Ga6PSb5 (space group P3m1), neutral Sb interstitial, 36-atom cell, from the pure elements
functional: DFT (PBEsol)
defect formation enthalpy ΔH_f: 1.38 eV

tetragonal BrCs₂I₅Th (space group I4mm, #107), Rb atom occupying a Cs lattice site (Rb_Cs), 1 in 8
functional: DFT (r2SCAN)
unit-cell parameter a: 8.598 Å
unit cell dimension c: 11.81 Å
average distance from the dopant site to its 12 nearest neighbors: 4.241 Å
relative variation of the volume per atom: -0.383 %

trigonal CoFe₄Mn (space group P3m1, #156)
functional: SevenNet-0 (machine-learned potential)
softest optical mode frequency at q = 0 (negative if unstable): 38.87 cm⁻¹

orthorhombic AgAu₂Ca₂In₃Y (space group Amm2, #38)
functional: hybrid DFT (HSE06)
remark: doubtful: it includes the strain energy of another functional's geometry
formation energy per atom: -0.64 eV atom⁻¹